First-principles data

According to r2SCAN, an Rh atom inserted into amorphous GeS2 (defect charge +1, energetically preferred site of each cell, arithmetic mean over cells) (remark: this method missed its lab check; a learned potential made the glass; the guest binds to a flaw of the glass in some cells) has a minimum interatomic distance to Rh of 2.34 Å.